Simulation summary

## wolframite-type MgMoO$_4$ (space group No. 13), substitutional manganese on the molybdenum site, substitution level 1/4
mTASK results
total spin moment m$_s$ of the cell: 1 Bohr magnetons
max. atomic spin moment m$_s$: 2.303 Bohr magnetons